First-principles data

r²SCAN predicts that Ba2 Pd1 Sn1 in #11 has a calculated band gap of 0.00 eV.
r²SCAN gives LiRhAl2 in Cmcm a mean linear thermal expansion at 300 K in the full quasi-harmonic approximation by r2SCAN of 13.5 10⁻⁶/K and a share of the positive part of the expansion at 300 K that modes with a negative Grüneisen parameter cancel, by r2SCAN of 0.00 %.
HSE06, as a correction to r2SCAN+rVV10 gives the (001) Bi4 La1 Li1 O12 surface in #11 an ionisation energy by HSE06 of 9.02 eV and an electron affinity by HSE06 at the most stable face of 6.37 eV.
r²SCAN predicts that the (010) Hf20 N40 Zn19 surface in #8 has a surface energy of 1.65 J/m².
the study of adsorption in HSE06+D4 (starting from r2SCAN+rVV10's structures) predicts that the (001) Ba3 O7 Sn2 surface in #139 has an adsorption energy of CO by HSE06+D4 of -0.26 eV.
r²SCAN gives Ni9 Rh3 Sb8 Sn1 Te7 in #156 a formation energy of -0.30 eV per atom.
r²SCAN predicts that Bi1 Rh2 Te3 in #6 has a shear modulus of 46 GPa and a Young's modulus of 120 GPa.
r²SCAN predicts that C2 Hf1 Ta1 in #166 has a mean surface energy of the equilibrium shape of 1.75 J/m², a share of the equilibrium shape on its main form of face of 100 %, a flatness of the equilibrium shape of 1, an elongation of the equilibrium shape of 1, a sphericity of the equilibrium shape of 0.81 and a formation energy of a 5 nm particle of -0.740 eV per atom.
r2SCAN+rVV10 gives Al1 La1 Li2 Te4 in #121 a volume of 28.6 Å³ per atom.
r²SCAN gives Cu8 Gd1 In1 Mg3 Se12 Si3 Te4 in #6 a density of 5.20 g/cm³, an energy above competing phases of 85 meV/atom and a cohesive energy of 3.61 eV/atom.
r²SCAN predicts that ordered SiTe1.25Se0.75 in #82 has a bulk modulus of 3 GPa.
r2SCAN+rVV10 gives Se7 Ta3 in #147 a formation energy of -0.83 eV per atom.
HSE predicts that MnGaO3 in P-1 has a calculated band gap of 3.57 eV.
r²SCAN gives Ca4 La1 Pd15 in #123 a shear modulus of 36 GPa and a Young's modulus of 98 GPa.
the study of a defect in HSE06 (with r2SCAN's lattice and size correction) gives O vacancy in Sr2MgTeO6 in I4/m a defect's donor level by HSE06, below the conduction-band bottom of 2.45 eV and a distance of the anion vacancy's deepest level from a band edge, by HSE06 of 2.24 eV.
r²SCAN predicts that NaCl-type thorium mononitride has a density of 11.83 g/cm³, a cohesive energy of 7.09 eV/atom and a states at Fermi level of 0.51 per eV per atom. When ThN (Fm-3m) is measured, the density is 11.9 g/cm³ and the cohesive energy is 1426 kJ/mol (heats of formation).